First-principles data

With PBE0-D3(BJ), we obtain for the gas-phase reaction Ti(MeCp)(OiPr)3 → Ti(MeCp)(OH)(OiPr)2 + propene (remark: not checked against measurements) an activation enthalpy at 298 K (one step) of 243.6 kJ/mol and an activation entropy at 298 K and 1 bar (one step) of -4 J/(mol K).

Calculations on the gas-phase dissociation SiHF2 → SiF2 + H with PBE0-D3(BJ)//ωB97X-D3(BJ) (remark: not checked against measurements) yield a bond dissociation energy at 0 K of 1.82 eV.

With rev-vdW-DF2//r²SCAN+rVV10, we obtain for the reaction [CH2O3S]H* + RuO4 → [CH2O3S]ORuO2(OH)* at a full inhibitor layer of methanesulfonic acid (bound by MeSO3H + OH* → CH3SO3* + H2O; 3.4 per nm²) on a-SiO2 slab with 4.1 surface OH per nm² (1.45 nm² cell) (remark: not checked against measurements; an unconfirmed saddle; one patch of a glass that a learned potential made; the slab has a lower form) a transition-state energy (relative to the separated reactants) of 1.00 eV and an activation barrier (from the adsorbed state) of 1.39 eV.

Calculations on aqueous-phase [MoF(OH)2(H2O)3] (octahedral, quartet) with B3LYP-D4/C-PCM with 12 explicit outer waters yield a mean bond length from Mo to F of 2.043 Å, a mean bond length from Mo to hydroxide of 2.078 Å, a mean bond length from Mo to water of 2.206 Å, a number of hydrogen bonds donated to the outer waters of 8 and a number of hydrogen bonds accepted from the outer waters of 7.

Calculations on an ordered alloy with Y on 1 of 4 Al sites in AlN (P63mc) (wurtzite structure, neutral Al3YN4 cell of symmetry P3m1, Y fills whole (0001) planes, in tension along [0001], other stresses relaxed) with DFT (r2SCAN) (remark: on a coarse k-mesh that may miss the band edges) yield a band gap (from the highest filled to the lowest empty level, so zero if the guest adds carriers, at r2SCAN's highest stress) of 1.97 eV.

With DD-PBE0 on HSE06 geometries, we obtain for O incorporated on the C sublattice paired with N incorporated on the C sublattice in 4H-SiC (4H polytype, charge 0, spin 1/2, on the hexagonal site of C and the quasi-cubic site of C, about Cs symmetry, nucleus: Si with 3 C at 1.86 to 2.00 Å and 1 Si at 2.47 Å, 2.47 Å from the atom with the most spin) (remark: this charge is never the stable one) a net spin on the atom (in its Voronoi cell) of 0.017 electrons.

Calculations on interstitial O at the coincidence interface of C54 TiSi2(001) with Si-terminated 3C-SiC(111) (one solute atom per 0.59 nm², matched at 3:7 surface cells, rotated by 10.7°, SiC strained by 1.6% and 1%, with a the shortest axis and c the longest) with RPBE (remark: the same calculation in r2SCAN missed its lab check; an idealized interface, with no sites tried inside the SiC) yield a Rice-Wang change in the work of separation per solute atom (negative if embrittling) (solute on the TiSi2 fracture surface) of -1.12 eV.

Calculations on La incorporated on the Bi sublattice in BiSbTe3 (P2/m) (an ordered alloy) with hybrid DFT (HSE06) (remark: this method missed its lab check) yield an only stable charge of 0.00 e.